the reaction Ni(tmeda)Cl2* + SiH3* → Ni(tmeda)Cl* + SiH3Cl* on Si-terminated NiSi2(111), tmeda: tetramethylethylenediamine | optB88-vdW//rev-vdW-DF2 (remark: this method puts whole depositions too far uphill) | reaction energy with each species adsorbed separately -0.79 eV